diffusion Monte Carlo on cohesion (with LDA's fixed nodes, against r2SCAN+rVV10) gives AsHLiY in P4/nmm, tetragonal a change in cohesive energy on going from DFT to diffusion QMC of -0.06 eV per atom.

diffusion Monte Carlo on cohesion (with LDA's fixed nodes, against r2SCAN) predicts that Cs2P2Si in Ibam, orthorhombic has a change in cohesive energy on going from DFT to diffusion QMC of 0.05 eV per atom.

diffusion Monte Carlo on cohesion (with LDA's fixed nodes, against r2SCAN+rVV10) predicts that SbTeBr in P3m1 has a change in cohesive energy on going from DFT to diffusion QMC of -0.15 eV per atom.

diffusion Monte Carlo on cohesion (with LDA's fixed nodes, against r2SCAN+rVV10) gives H11N2O8PS in Pc, monoclinic a change in cohesive energy on going from DFT to diffusion QMC of -0.04 eV per atom.

diffusion Monte Carlo on cohesion (with LDA's fixed nodes, against r2SCAN) predicts that Al2O3 in Cmc21, orthorhombic has a change in cohesive energy on going from DFT to diffusion QMC of 0.00 eV per atom.

diffusion Monte Carlo on cohesion (with LDA's fixed nodes, against r2SCAN) predicts that Ca3NSb in Pm-3m, cubic has a change in cohesive energy on going from DFT to diffusion QMC of -0.23 eV per atom.

diffusion Monte Carlo on cohesion (with LDA's fixed nodes, against r2SCAN) gives CaI4K2 in Pbam, orthorhombic a change in cohesive energy on going from DFT to diffusion QMC of 0.09 eV per atom.

diffusion Monte Carlo on cohesion (with LDA's fixed nodes, against r2SCAN) gives ordered AlSb0.125As0.875 in F-43m, cubic a change in cohesive energy on going from DFT to diffusion QMC of -0.02 eV per atom.

diffusion Monte Carlo on cohesion (with LDA's fixed nodes, against r2SCAN+rVV10) predicts that NaMgF3 in Pm-3m has a change in cohesive energy on going from DFT to diffusion QMC of -0.07 eV per atom.

diffusion Monte Carlo on cohesion (with LDA's fixed nodes, against r2SCAN) gives Ba3P6Si4 in P21/m, monoclinic a change in cohesive energy on going from DFT to diffusion QMC of -0.10 eV per atom.

diffusion Monte Carlo on cohesion (with LDA's fixed nodes, against r2SCAN) predicts that Sr3AsN in Pm-3m has a change in cohesive energy on going from DFT to diffusion QMC of -0.13 eV per atom.

diffusion Monte Carlo on cohesion (with LDA's fixed nodes, against r2SCAN) gives α-AlBaF5 a change in cohesive energy on going from DFT to diffusion QMC of 0.06 eV per atom.

diffusion Monte Carlo on cohesion (with LDA's fixed nodes, against r2SCAN) gives FMg2N in I41/amd, tetragonal a change in cohesive energy on going from DFT to diffusion QMC of -0.09 eV per atom.

diffusion Monte Carlo on cohesion (with LDA's fixed nodes, against r2SCAN) predicts that AlCNSi in Pmn21, orthorhombic has a change in cohesive energy on going from DFT to diffusion QMC of 0.02 eV per atom.

diffusion Monte Carlo on cohesion (with LDA's fixed nodes, against r2SCAN) gives MgBeTe2 in Pna21 a change in cohesive energy on going from DFT to diffusion QMC of -0.03 eV per atom.

diffusion Monte Carlo on cohesion (with LDA's fixed nodes, against r2SCAN+rVV10) gives TeF4 in P212121 a change in cohesive energy on going from DFT to diffusion QMC of -0.28 eV per atom.

diffusion Monte Carlo on cohesion (with LDA's fixed nodes, against r2SCAN) predicts that rhombohedral Al4C3 in R-3m, rhombohedral has a change in cohesive energy on going from DFT to diffusion QMC of -0.03 eV per atom.

diffusion Monte Carlo on cohesion (with LDA's fixed nodes, against r2SCAN+rVV10) gives Cl3Y in C2/m, monoclinic a change in cohesive energy on going from DFT to diffusion QMC of 0.00 eV per atom.

diffusion Monte Carlo on cohesion (with LDA's fixed nodes, against r2SCAN+rVV10) gives C5H10N2F2 in C2/c, monoclinic a change in cohesive energy on going from DFT to diffusion QMC of 0.00 eV per atom.

diffusion Monte Carlo on cohesion (with LDA's fixed nodes, against r2SCAN) predicts that C2Ca in I4/mmm, tetragonal has a change in cohesive energy on going from DFT to diffusion QMC of -0.05 eV per atom.

diffusion Monte Carlo on cohesion (with LDA's fixed nodes, against r2SCAN+rVV10) predicts that Al5As3Se3 in Pmm2 has a change in cohesive energy on going from DFT to diffusion QMC of -0.11 eV per atom.

diffusion Monte Carlo on cohesion (with LDA's fixed nodes, against r2SCAN) predicts that As2O8Sr3 in R-3m, rhombohedral has a change in cohesive energy on going from DFT to diffusion QMC of 0.01 eV per atom.

diffusion Monte Carlo on cohesion (with LDA's fixed nodes, against r2SCAN+rVV10) predicts that Ca2N2Sr in P-3m1, trigonal has a change in cohesive energy on going from DFT to diffusion QMC of -0.32 eV per atom.

diffusion Monte Carlo on cohesion (with LDA's fixed nodes, against r2SCAN+rVV10) predicts that paratellurite (O2Te) has a change in cohesive energy on going from DFT to diffusion QMC of -0.32 eV per atom.

diffusion Monte Carlo on cohesion (with LDA's fixed nodes, against r2SCAN) predicts that AsLiSr in Pnma, orthorhombic has a change in cohesive energy on going from DFT to diffusion QMC of -0.07 eV per atom.

diffusion Monte Carlo on cohesion (with LDA's fixed nodes, against r2SCAN+rVV10) predicts that BaFNaTe in P4/nmm, tetragonal has a change in cohesive energy on going from DFT to diffusion QMC of -0.13 eV per atom.

diffusion Monte Carlo on cohesion (with LDA's fixed nodes, against r2SCAN) gives NaSCN in Pnma a change in cohesive energy on going from DFT to diffusion QMC of -0.01 eV per atom.

diffusion Monte Carlo on cohesion (with LDA's fixed nodes, against r2SCAN+rVV10) predicts that Mg3(BO3)F3 in P63/m has a change in cohesive energy on going from DFT to diffusion QMC of -0.16 eV per atom.

diffusion Monte Carlo on cohesion (with LDA's fixed nodes, against r2SCAN) gives S2Sr in I4/mcm, tetragonal a change in cohesive energy on going from DFT to diffusion QMC of -0.04 eV per atom.

diffusion Monte Carlo on cohesion (with LDA's fixed nodes, against r2SCAN) gives α-O3SiSr a change in cohesive energy on going from DFT to diffusion QMC of 0.01 eV per atom.

diffusion Monte Carlo on cohesion (with LDA's fixed nodes, against r2SCAN+rVV10) gives Br2ClSc in C2/m, monoclinic a change in cohesive energy on going from DFT to diffusion QMC of -0.06 eV per atom.

diffusion Monte Carlo on cohesion (with LDA's fixed nodes, against r2SCAN) predicts that CaP2 in Pna21 has a change in cohesive energy on going from DFT to diffusion QMC of -0.19 eV per atom.